r²SCAN run on Zr3BeB5 [Amm2, no. 38] finished: magnetic moment = 0.00 μB/atom
r²SCAN run on Hf3Zr2C2 [P21/m, no. 11] finished: magnetic moment = 0.00 μB/atom